Calculated properties

amorphous InGaZnO4 of low density (5.24 g/cm³), Ga atom (bonded to 4 O; 3.25 Å from the defect) at an O vacancy (charge 0; the missing O was bonded to 2 Ga and 1 Zn; nearest metals Ga at 1.6 Å, Ga at 1.7 Å, Zn at 2.6 Å, Ga at 3.3 Å and Zn at 3.5 Å)
functional: LAK on r2SCAN geometries
remark: such values missed their lab check; a learned potential made the glass
C_Q(⁷¹Ga): 12.6 MHz

a-Ga-Zn-O (cation ratio Ga:Zn = 2:1), Ga atom (bonded to 4 O; 2.51 Å from the defect) at an O vacancy holding one H (charge +1; as H on metal; the missing O was bonded to 2 Ga and 1 Zn; nearest metals Ga at 1.8 Å, Zn at 2.0 Å, Ga at 2.5 Å, Zn at 3.1 Å and Ga at 3.3 Å)
functional: DFT (r2SCAN)
remark: such values missed their lab check; a learned potential made the glass
C_Q(⁷¹Ga): 42.3 MHz
quadrupolar asymmetry parameter ηQ: 0.59